DFT results

With rev-vdW-DF2, we obtain for the reaction CH3CH2CH2CH3* → CH3CH2CH2CH2* + H* on Ru(0001) (remark: not checked against measurements) a reaction energy for separately adsorbed reactants and products of -0.25 eV. With rev-vdW-DF2, we obtain for the reaction cyclo[CCCH2CH2CCCH2CH]* + O* → cyclo[CCCH2CHCCCHCH2]* + OH* on Rh(211) (remark: not checked against measurements) a reaction energy for separately adsorbed reactants and products of -0.19 eV. With r2SCAN+rVV10//rev-vdW-DF2, we obtain for SiF$_3$* → SiF$_2$* + F* on the Si/Ti-terminated C54-TiSi$_2$(131) surface (lattice parameters a < b < c) (remark: not checked against measurements) a reaction energy for separately adsorbed reactants and products of -0.36 eV. With r2SCAN+rVV10, we obtain for the reaction O-H* + HfCp(NMe2)3 → O-Hf(C5H5)(NMe2)2* + HNMe2 (HfCp(NMe2)3 = (cyclopentadienyl)tris(dimethylamido)hafnium) at a full inhibitor layer of butylamine (bound by BuNH2 + OH* → C4H10N* + H2O; 4.2 per nm²), less one molecule per cell, on amorphous HfO$_2$ with 6.7 OH/nm² (1.19 nm² surface unit cell) (remark: not checked against measurements; a surface atom is drawn up, over an unknown barrier; one patch of a glass that a learned potential made) an energy change of reaction from isolated reactants to adsorbed products of -0.07 eV. Calculations on splitting of CH$_3$CH* into co-products CH$_3$* and CH* on the (110) face of molybdenum with rev-vdW-DF2 (remark: not checked against measurements) yield a reaction energy for separately adsorbed reactants and products of -0.81 eV. Calculations on the surface reaction CHCO_ads → CHC_ads + O_ads on single-crystal Ir(111) with r2SCAN+rVV10//rev-vdW-DF2 (remark: not checked against measurements) yield a reaction energy for separately adsorbed reactants and products of 0.48 eV. Calculations on the PH$_3$* ⟶ PH$_2$* + H* dissociation on the mixed Ru/Si-terminated (110) facet of RuSi (CsCl type) with optB88-vdW//rev-vdW-DF2 (remark: not checked against measurements) yield a reaction energy for separately adsorbed reactants and products of -0.07 eV. With optB88-vdW//r2SCAN+rVV10, we obtain for the reaction SiMe3Cl → C3H8ClSi* + H* (by C-H scission; SiMe3Cl = chlorotrimethylsilane) on clean (111) surface of copper (0.88 nm² surface unit cell) (remark: not checked against measurements) a reaction energy to the adsorbed products relative to the separated reactants (annealed surface) of 0.22 eV. With optB88-vdW//r2SCAN+rVV10, we obtain for the reaction O-H* + Hf(NO3)4 → O-Hf(NO3)3* + HNO3 on amorphous SiO$_2$ with 4.1 OH/nm² (1.45 nm² surface unit cell) (remark: not checked against measurements; one patch of a glass that a learned potential made; the slab has a lower form) an energy change of reaction from isolated reactants to adsorbed products of -0.99 eV, a reaction energy between isolated reactants and isolated products of -0.35 eV, a reaction energy from the separated reactants to the separated products, with the surface annealed of -0.57 eV and a by-product desorption energy of 0.64 eV. With HSE06-D3(BJ)//r2SCAN+rVV10, we obtain for the reaction C5H7O2* + H* → Hacac at a full inhibitor layer of acetylacetone (enol) (bound by Hacac + OH* → C5H7O2* + H2O; 3.1 per nm²) on amorphous Ta2O5 with 4.7 OH per nm² (1.27 nm² cell) (remark: r2SCAN+rVV10 missed its lab check on layers' densities and losses; one patch of a glass that a learned potential made; other bonds change too; the slab has a lower form) a reaction energy after desorption of the gaseous product of 1.05 eV. Calculations on the reaction HfCp2Cl2 → Hf(C5H5)2Cl* + Cl* (HfCp2Cl2 = dichlorobis(cyclopentadienyl)hafnium) at a full inhibitor layer of acetylacetone (enol) (bound by Hacac → C5H7O2* + ½ H2; 2.7 per nm²) on clean (110) surface of tungsten (1.48 nm² surface unit cell) with r2SCAN+rVV10 (remark: not checked against measurements; a product has no bond to the surface, and might desorb; other bonds change too; the inhibitors move aside, over an unknown barrier) yield an energy change of reaction from isolated reactants to adsorbed products of -0.14 eV. Calculations on HCN* → CN* + H* on N/Ti-terminated TiN(100) with RPBE//rev-vdW-DF2 (remark: not checked against measurements) yield a reaction energy for separately adsorbed reactants and products of -0.08 eV.